DFT results

Compound & Space group & System & Functional & Remark & Result \\
\hline
BeZnSe₂ & P3m1, No. 156 & ε_[0001] = -4.5%, uniaxial & WC & - & energy relative to the unstrained cell 18.42 meV/atom; uniaxial stress, positive in tension -6.459 GPa \\
Ba₂LiAuAs₂ & P-6m2, No. 187 & +2% biaxial strain parallel to (10-10) & HSE & - & energy relative to the unstrained cell 6.013 meV/atom; mean in-plane stress, positive in tension 1.724 GPa \\
MgCd2HgS4 & I-42m & +1% biaxial strain in the (001) plane, other dimensions held & GGA-PBEsol & - & energy relative to the unstrained cell 1.855 meV/atom; mean in-plane stress, positive in tension 1.200 GPa \\
AgCuSb & F-43m, No. 216 & -3% biaxial strain parallel to (001) & BEEF-vdW & doubtful & energy relative to the unstrained cell 7.719 meV/atom \\